compound & space group & system & theory & result \\
\hline
hexagonal barium aluminate(10-10) & P6$_{3}$ & Ba$_{4}$O$_{4}$-terminated, with O beneath and, on the other side, O-terminated, with 2 Al beneath & DFT-r2SCAN & mean surface energy γ 1.32 J m⁻²; occupied surface-state energy referenced to the valence band top 0.75 eV; average of the principal surface stresses (mean of both faces, tension positive) 0.2 N/m \\
Fe$_{6}$CrGe(101) & P4/mmm & terminated by 2 Fe, with 2 Fe and 2 Fe beneath and, on the other side, CrGe-terminated, with 2 Fe beneath & DFT-r2SCAN & mean surface energy γ 2.19 J m⁻²; average of the principal surface stresses (mean of both faces, tension positive) 1.7 N/m \\
GdLa$_{7}$O$_{12}$(011) & I2$_{1}$2$_{1}$2$_{1}$ & LaO$_{2}$-terminated, with O, 2 La, O, LaO$_{2}$ and Gd beneath and, on the other side, La$_{4}$O$_{6}$-terminated, with LaO$_{2}$ beneath & DFT-r2SCAN & mean surface energy γ 0.93 J m⁻²; occupied surface-state energy referenced to the valence band top 0.27 eV; energy of the lowest unoccupied surface state below the CBM 0.48 eV; average of the principal surface stresses (mean of both faces, tension positive) 0.3 N/m \\
YBCO6.5 (Ba$_{4}$Y$_{2}$Cu$_{6}$O$_{13}$) & Pmmm & (011) slab, terminated by O (out of CuO$_{3}$), with Ba beneath and, on the other side, terminated by CuO$_{2}$ (out of CuO$_{3}$), with Y beneath & DFT-r2SCAN & mean surface energy γ 1.05 J m⁻²; average of the principal surface stresses (mean of both faces, tension positive) 1.3 N/m \\
Hf2Ga3 & Fdd2 & (111) surface, ending in Ga over Ga and Hf and, on the other side, ending in HfGa over Hf & DFT-r2SCAN & mean surface energy γ 1.80 J m⁻²; average of the principal surface stresses (mean of both faces, tension positive) 1.9 N/m \\
GaAgTeS(221) & Cc & AgGa$_{2}$Te$_{2}$S-terminated, with S beneath and, on the other side, AgS-terminated, with AgGa$_{2}$Te$_{2}$S beneath & r2SCAN+rVV10 & mean surface energy γ 0.49 J m⁻²; average of the principal surface stresses (mean of both faces, tension positive) 0.3 N/m \\
CrZnN$_{2}$(001) & Pna2$_{1}$ & ZnCr-terminated, with N beneath and, on the other side, N-terminated, with N and ZnCr beneath & DFT-r2SCAN & mean surface energy γ 1.29 J m⁻²; average of the principal surface stresses (mean of both faces, tension positive) -0.3 N/m \\
Mg3N2 & Ia-3 & (110) surface, ending in Mg3N over 2 N and, on the other side, ending in Mg2N over Mg2N2 & DFT-r2SCAN & mean surface energy γ 1.62 J m⁻²; occupied surface-state energy referenced to the valence band top 0.41 eV; energy of the lowest unoccupied surface state below the CBM 0.43 eV; average of the principal surface stresses (mean of both faces, tension positive) 0.4 N/m \\
ZnCr$_{3}$S$_{6}$O$_{24}$(10-11) & R3 & terminated by O (out of SO), with Zn, O, S (out of SO) and O beneath and, on the other side, terminated by O (out of SO), with S (out of SO) and 2 O beneath & DFT-r2SCAN & mean surface energy γ 0.65 J m⁻²; average of the principal surface stresses (mean of both faces, tension positive) -0.3 N/m \\
La16Ni8O33 & I-4 & (103) surface, ending in O (out of 4 O) over 4 O and O and, on the other side, ending in 3 O (out of 4 O) over 2 O & DFT-r2SCAN & mean surface energy γ 1.13 J m⁻²; average of the principal surface stresses (mean of both faces, tension positive) 0.3 N/m \\
Y3BiO7 & P-1 & (010) surface, ending in 3 O over Y and, on the other side, ending in O over O and 2 O & DFT-r2SCAN & mean surface energy γ 1.04 J m⁻²; occupied surface-state energy referenced to the valence band top 0.41 eV; energy of the lowest unoccupied surface state below the CBM 0.87 eV; average of the principal surface stresses (mean of both faces, tension positive) 2.0 N/m \\
La3FeO7 & Cmcm & (110) surface, ending in half a plane of O over LaO2 and, on the other side, ending in half a plane of O over 2 O & DFT-r2SCAN & mean surface energy γ 0.98 J m⁻²; average of the principal surface stresses (mean of both faces, tension positive) 0.4 N/m \\
Rh$_{5}$TiSc$_{2}$B$_{2}$(311) & P4/mbm & terminated by 2 Rh, with ScRhB beneath and, on the other side, ScRhB-terminated, with Sc beneath & DFT-r2SCAN & mean surface energy γ 2.22 J m⁻²; average of the principal surface stresses (mean of both faces, tension positive) 2.2 N/m \\
Ga$_{3}$Ba$_{12}$O$_{4}$(100) & Im-3 & terminated by Ba$_{4}$Ga$_{2}$ (out of Ba$_{4}$Ga$_{3}$), with 2 Ba beneath and, on the other side, terminated by Ga (out of Ba$_{4}$Ga$_{3}$), with 2 Ba beneath & r2SCAN+rVV10 & mean surface energy γ 0.59 J m⁻²; average of the principal surface stresses (mean of both faces, tension positive) 0.5 N/m \\
ScAl3 & R-3m & (10-11) surface, ending in Sc over Al and, on the other side, ending in ScAl over Sc & DFT-r2SCAN & mean surface energy γ 1.36 J m⁻²; average of the principal surface stresses (mean of both faces, tension positive) 1.4 N/m \\
BeAg$_{2}$GeSe$_{4}$(110) & I-4 & Se-terminated, with AgGe beneath and, on the other side, Se-terminated, with AgBe beneath & DFT-r2SCAN & mean surface energy γ 0.47 J m⁻²; average of the principal surface stresses (mean of both faces, tension positive) 0.7 N/m \\
Ho-Co-In compound Ho2CoIn8 & P4/mmm & (101)-oriented surface, top layer In, then In and Ho and, on the other side, top layer In, then Ho & DFT-r2SCAN & mean surface energy γ 0.97 J m⁻²; average of the principal surface stresses (mean of both faces, tension positive) 1.6 N/m \\
Al$_{10}$Ru$_{2}$Ca(111) & Cmcm & terminated by Ca$_{0.5}$Al (out of CaAl), with Al beneath and, on the other side, terminated by 0.5 Ca (out of CaAl), with 2 Al, Al, Al, 2 Al, Al, Al, 2 Ru, Al, Al, 2 Al, Al, Al, 2 Al, CaAl and Al beneath & DFT-r2SCAN & mean surface energy γ 1.64 J m⁻²; average of the principal surface stresses (mean of both faces, tension positive) 1.2 N/m \\
V$_{13}$BaO$_{18}$(2-32) & P1 & V13BaO18-terminated, with V13BaO18 beneath & r2SCAN+U & mean surface energy γ 1.21 J m⁻²; average of the principal surface stresses (mean of both faces, tension positive) 1.8 N/m \\
ordered Sr$_{0.25}$Ca$_{0.75}$Te(010) & Cmmm & SrCaTe$_{2}$-terminated, with Ca$_{2}$Te$_{2}$ beneath and, on the other side, Ca$_{2}$Te$_{2}$-terminated, with SrCaTe$_{2}$ beneath & r2SCAN+rVV10 & mean surface energy γ 0.45 J m⁻²; average of the principal surface stresses (mean of both faces, tension positive) 0.7 N/m \\
Nb$_{4}$AuP$_{2}$S$_{20}$(110) & C2/c & S-terminated, with 3 S, Au$_{2}$P (out of Au$_{2}$P$_{2}$), S (out of 3 S) and S beneath and, on the other side, terminated by 2 S (out of 3 S), with P (out of Au$_{2}$P$_{2}$) and S beneath & r2SCAN+rVV10 & mean surface energy γ 0.33 J m⁻²; average of the principal surface stresses (mean of both faces, tension positive) 0.2 N/m \\
CuAg$_{2}$PO$_{4}$(010) & P1 & terminated by half a layer of Ag, with O, Ag and PO beneath and, on the other side, terminated by half a layer of Ag, with Cu beneath & DFT-r2SCAN & mean surface energy γ 0.57 J m⁻²; average of the principal surface stresses (mean of both faces, tension positive) -1.2 N/m \\
Al$_{7}$CuLa$_{2}$(112) & P4mm & terminated by half a layer of Al, with CuAl beneath and, on the other side, terminated by half a layer of Al, with Al and La$_{2}$Al$_{4}$ beneath & DFT-r2SCAN & mean surface energy γ 1.11 J m⁻²; average of the principal surface stresses (mean of both faces, tension positive) 1.2 N/m \\
ErB2C2 & P4/mbm & (100)-oriented surface, top layer Er, then B and, on the other side, top layer B, then C & DFT-r2SCAN & mean surface energy γ 2.49 J m⁻²; average of the principal surface stresses (mean of both faces, tension positive) 0.1 N/m \\
ScS & P63/mmc & (10-11) surface, ending in S over Sc and S and, on the other side, ending in Sc over S & DFT-r2SCAN & mean surface energy γ 1.06 J m⁻²; average of the principal surface stresses (mean of both faces, tension positive) 0.9 N/m \\
Rh$_{5}$Sr$_{8}$(110) & Pm-3m & Sr$_{4}$Rh$_{3}$-terminated, with Sr$_{4}$Rh$_{2}$ beneath and, on the other side, Sr$_{4}$Rh$_{2}$-terminated, with Sr$_{4}$Rh$_{3}$ beneath & DFT-r2SCAN & mean surface energy γ 0.68 J m⁻²; average of the principal surface stresses (mean of both faces, tension positive) 0.7 N/m \\
titanium orthosilicate (TiSiO$_{4}$) & F-43m & (111) slab, terminated by half a layer of O, with Si beneath and, on the other side, terminated by half a layer of O, with Ti beneath & DFT-r2SCAN & mean surface energy γ 1.37 J m⁻²; average of the principal surface stresses (mean of both faces, tension positive) -0.1 N/m \\
cobalt triphosphide skutterudite(211) & - & terminated by half a layer of Co, with P beneath and, on the other side, P-terminated, with half a layer of Co and P beneath & DFT-r2SCAN & mean surface energy γ 1.84 J m⁻²; average of the principal surface stresses (mean of both faces, tension positive) -0.1 N/m \\
Pb$_{3}$Zr$_{5}$Sb(10-10) & P6$_{3}$/mcm & Zr-terminated, with Zr and Pb beneath and, on the other side, ZrPbSb-terminated, with Zr beneath & DFT-r2SCAN & mean surface energy γ 1.26 J m⁻²; average of the principal surface stresses (mean of both faces, tension positive) 1.7 N/m \\
ScNiCuSi2 & I-4m2 & (101) surface, ending in half a plane of Sc over Ni and, on the other side, ending in half a plane of Sc over Cu & DFT-r2SCAN & mean surface energy γ 1.88 J m⁻²; average of the principal surface stresses (mean of both faces, tension positive) 0.6 N/m \\
HfCrC & P-62m & (0001) surface, ending in Hf3C over Cr3C2 and, on the other side, ending in Cr3C2 over Hf3C & DFT-r2SCAN & mean surface energy γ 2.27 J m⁻²; average of the principal surface stresses (mean of both faces, tension positive) 5.6 N/m \\
Ru$_{3}$W(011) & Pmm2 & Ru-terminated, with Ru and W beneath and, on the other side, Ru-terminated, with W beneath & DFT-r2SCAN & mean surface energy γ 3.26 J m⁻²; average of the principal surface stresses (mean of both faces, tension positive) 4.1 N/m \\